Computed values

Q: What does r²SCAN+rVV10 give for BaPb3Te4 (space group Cmmm, no. 65)?
A: The electron effective mass is 0.18 m0.